First-principles data

Calculations on volume diffusion of W in BCC Mo with DFT-PBEsol (remark: the same calculation in r2SCAN missed its lab check) yield a migration barrier of the pair of substitutional W and a vacancy on Mo sites of 1.50 eV. With PBEsol ΔSCF on r2SCAN+rVV10 geometries, we obtain for a surface O atom (bonded to H and 2 Al, and to Ti of the adsorbate; donating an H bond to O; 0.2 Å above the adsorbate-free surface's top heavy atom) beside intact adsorbed Ti(OEt)4 on hydroxylated α-Al2O3(0001) (15.3 bridging OH/nm²) (coverage 0.73 per nm²) (remark: its lab check passed, but had no case like this) a core-level O 1s binding energy (from the vacuum level of the adsorbate-free surface, calibrated to one measured line) of 535.82 eV and a core-level O 1s binding-energy shift (relative to the substrate's own line) of 1.48 eV. Calculations on an ordered monolayer of the carboxylic acid C8H8O2 (R-COOH → RCOO* + ½ H2, R = benzyl) on clean Ta(110) single-crystal surface (4.35 molecules per nm², 2 per cell) with rev-vdW-DF2 (remark: this kind of calculation missed its lab check; a carboxylate has bent over, and binds through its carbon too) yield a monolayer thickness (from the uncoated surface's top atom to the molecules', not counting H) of 6.8 Å. Calculations on a pair made of substitutional F on the O site and an O vacancy in α-quartz silica (net spin 0 μB at charge +3 and 1 μB at charge +2, in a metastable form at charge +3) with hybrid DFT (HSE06) (remark: one charge is never the lowest (negative U); the pair isn't bound at some charges; an unsure charge correction; other motions may carry the capture; the carrier changes its orbital on the way; one vibration describes it poorly; such barriers missed their lab check, and real ones can be far lower) yield a Marcus capture barrier (electron capture at charge +3) of 1.43 eV.